Computed values

At the r²SCAN+rVV10 level, the band of the umbrella of CH3 bonded to Si (3 modes per cell) at the reacting site after the step O-H* + SiMe3(NMe2) → O-SiMe3* + HNMe2 on hydroxyl-covered (0001) face of alpha-Al2O3 with 15.3 bridged OH groups/nm² (supercell cross-section 1.4 nm²) (remark: such values missed their lab check in r2SCAN+rVV10; the product may have lower forms) shows a harmonic wavenumber of the band's lowest mode of 1235 cm-1, a harmonic wavenumber of the band's highest mode of 1251 cm-1, a harmonic wavenumber (as seen by a field normal to the surface) of 1250 cm-1 and a harmonic wavenumber (as seen by a field parallel to the surface) of 1238 cm-1.

At the r²SCAN+rVV10 level, the band of the antisymmetric C-H stretch of CH3 bonded to N (the lower in wavenumber of 2 such; 2 modes per cell) at the reacting site after the step N-H* + Hf(NEtMe)4 → N-Hf(NEtMe)3* + HNEtMe on (0001) surface of β-Si3N4 bearing 6.0 NH2 and 6.0 NH per square nanometer (supercell cross-section 1.5 nm²) (remark: such values missed their lab check in r2SCAN+rVV10; the product may have lower forms) shows a harmonic wavenumber of the band's lowest mode of 2942 cm-1, a harmonic wavenumber of the band's highest mode of 2970 cm-1, a harmonic wavenumber (as seen by a field normal to the surface) of 2943 cm-1 and a harmonic wavenumber (as seen by a field parallel to the surface) of 2967 cm-1.

According to r²SCAN+rVV10, the band of the antisymmetric deformation of SiH3 bonded to Si (2 modes per cell) at the reacting site after the step Si2H6(g) → Si2H5* + H* (at two bonded surface atoms (bare Ge and bare Ge)) on otherwise H-covered Si(110) (1.3 nm² cell) (remark: the product may have lower forms) has a harmonic wavenumber of the band's lowest mode of 939 cm-1, a harmonic wavenumber of the band's highest mode of 950 cm-1, a harmonic wavenumber (as seen by a field normal to the surface) of 939 cm-1 and a harmonic wavenumber (as seen by a field parallel to the surface) of 947 cm-1.

At the r²SCAN+rVV10 level, the band of the bend of OH bonded to two Hf (mixed with the skeletal bend at OH bonded to two Hf; symmetric Hf-O stretch of OH bonded to two Hf; the 5th highest in wavenumber of 5 such; 2 modes per cell) at the reacting site before the step O-H* + O-HfCl3* → (O)2HfCl2* + HCl (earlier: HfCl4 binds at O-H and loses Cl as HCl) on hydroxyl-terminated monoclinic HfO2(-111) with 2.3 terminal and 2.3 bridged OH per nm² (supercell cross-section 1.3 nm²) (remark: such values missed their lab check in r2SCAN+rVV10; less sure, as it couples to atoms that were held) shows a harmonic wavenumber of the band's lowest mode of 488 cm-1 and a harmonic wavenumber of the band's highest mode of 493 cm-1.

At the r²SCAN+rVV10 level, the band of the bend of CH bonded to two C and Hf (mixed with the C-C stretch of CH bonded to two C and Hf; the highest in wavenumber of 6 such; 2 modes per cell) at the reacting site after the step O-H* + HfCp(NMe2)3 → O-Hf(C5H5)(NMe2)2* + HNMe2 on α-cristobalite SiO2(101) surface with 4.9 single silanol groups per nm² (supercell cross-section 1.6 nm²) (remark: such values missed their lab check in r2SCAN+rVV10; the product may have lower forms) shows a harmonic wavenumber of the band's lowest mode of 1462 cm-1 and a harmonic wavenumber of the band's highest mode of 1469 cm-1.

According to r²SCAN+rVV10, the band of the rock of CH3 bonded to N (mixed with the N-C stretch of CH2 bonded to C and N; the higher in wavenumber of 2 such; 3 modes per cell) at the reacting site after the step Ge-H* + Hf(NEtMe)4 → Ge-Hf(NEtMe)3* + HNEtMe on Ge(100)-(2×1) with the dangling bond of each dimer atom saturated by H (supercell cross-section 1.3 nm²) (remark: the product may have lower forms) has a harmonic wavenumber of the band's lowest mode of 1240 cm-1 and a harmonic wavenumber of the band's highest mode of 1266 cm-1.

At the r²SCAN+rVV10 level, the band of the antisymmetric Zn-F stretch of F bonded to three Zn (mixed with the skeletal bend at Zn bonded to four F and O; skeletal bend at Zn bonded to two F and two O; 12 modes per cell) on fluorinated wurtzite ZnO(10-10), with 11.9 F per nm² (1.3 nm² cell) (remark: such values missed their lab check in r2SCAN+rVV10; less sure, as it couples to atoms that were held) shows a harmonic wavenumber of the band's lowest mode of 318 cm-1, a harmonic wavenumber of the band's highest mode of 418 cm-1, a harmonic wavenumber (as seen by a field normal to the surface) of 330 cm-1 and a harmonic wavenumber (as seen by a field parallel to the surface) of 378 cm-1.

According to r²SCAN+rVV10, the band of the wag of OH2 bonded to Ga (mixed with the bend of OH bonded to Ga; the higher in wavenumber of 2 such; 2 modes per cell) on GaN(0001) with 0.75 ML OH and 0.25 ML H2O on the top-layer Ga atoms (supercell cross-section 1.0 nm²) (remark: the slab has an unscreened polarization field) has a harmonic wavenumber of the band's lowest mode of 1068 cm-1 and a harmonic wavenumber of the band's highest mode of 1087 cm-1.

According to r²SCAN+rVV10, the band of the symmetric N-C stretch of CH3 bonded to N (mixed with the rock of CH3 bonded to N; 3 modes per cell) at the reacting site after the step N-H* + Hf(NMe2)4 → N-Hf(NMe2)3* + HNMe2 on AlN(10-10) surface with each top-layer Al capped by one NH2 and each top-layer N by one H (supercell cross-section 0.9 nm²) (remark: noisy force constants; the product may have lower forms) has a harmonic wavenumber of the band's lowest mode of 960 cm-1 and a harmonic wavenumber of the band's highest mode of 990 cm-1.

At the r²SCAN+rVV10 level, the band of the skeletal bend at OH bonded to two Sr and Ti (mixed with the skeletal bend at OH bonded to two Sr; 3 modes per cell) on hydroxylated tetragonal SrTiO3(001), SrO-ended, with 3.3 OH that bridge two Sr and 3.3 lattice OH per nm² (supercell cross-section 1.2 nm²) (remark: such values missed their lab check in r2SCAN+rVV10; the real surface's full reconstruction is left out; less sure, as it couples to atoms that were held) shows a harmonic wavenumber of the band's lowest mode of 466 cm-1 and a harmonic wavenumber of the band's highest mode of 471 cm-1.

According to r²SCAN+rVV10, the band of the bend of GeH bonded to two Ge and Si (mixed with the bend of GeH bonded to Ge and two Si; 2 modes per cell) on Si0.5Ge0.5(100)-(2×1):H (one H bonded to each dimer atom) (supercell cross-section 1.2 nm²) (remark: one random arrangement of the alloy) has a harmonic wavenumber of the band's lowest mode of 553 cm-1 and a harmonic wavenumber of the band's highest mode of 565 cm-1.

At the r²SCAN+rVV10 level, the band of the antisymmetric C-H stretch of CH3 bonded to Si (2 modes per cell) at the reacting site before the step Cl* + SiMe3* → SiMe3Cl (earlier: SiMe3Cl dissociates at its bond to Cl) on clean Ru(0001) surface (supercell cross-section 1.0 nm²) (remark: such values missed their lab check in r2SCAN+rVV10) shows a harmonic wavenumber of the band's lowest mode of 3084 cm-1 and a harmonic wavenumber of the band's highest mode of 3109 cm-1.